Simulation summary

With r²SCAN+U+rVV10, we obtain for F8OV2 in Cc an exfoliation energy of 16.0 meV/Å².

With r2SCAN, we obtain for Li2MgSiTe4 in Pc a bulk modulus of 27 GPa.

With r2SCAN, we obtain for Ge2O6Ti in C2/c a theoretical least direct gap of 4.96 eV.

Calculations on Cu5U in F-43m with r2SCAN yield a net moment of 0.00 μB per atom.

Calculations on Ta7CuC8 in Fm-3m with r2SCAN yield a net moment of 0.00 μB per atom.

With r2SCAN, we obtain for the (110) surface of Zr6Pd2Ag in I4/mmm a work function of 3.75 eV.

Calculations on CoP2Ru in P2_1/m with r2SCAN yield a bulk modulus of 208 GPa.

With r2SCAN, we obtain for Cu3KSe2 in P-3m1 a net moment of 0.00 μB per atom.